Formula	Space group	Case	Functional	Remark	Substitution energy [eV]
ordered Si0.5Ge0.25Sn0.25	#156	aluminum dopant on a silicon site (next to 1 Si and 3 Sn), 1 in 18	PBE	-	0.4
HfMgP2	#166	selenium dopant on a phosphorus site, 1 in 14	LDA	-	-0.9
MoTe2	P21/m	Sb substituting for Te (site 3 of 4), 1 in 16	LDA	doubtful: it includes the strain energy of another functional's geometry	0.7
SiC	Cm	N substituting for C (next to 2 C and 2 Si), 1 in 15	PET-OMat-S (machine-learned potential)	-	-0.9